Simulation summary

r²SCAN run on K4WO5 in I4 finished: shear modulus (Hill average) = 13.95 GPa, Young's modulus (Hill average) = 36.34 GPa, elastic constant C11 = 39.40 GPa, elastic constant C12 = 26.38 GPa, elastic constant C13 = 25.05 GPa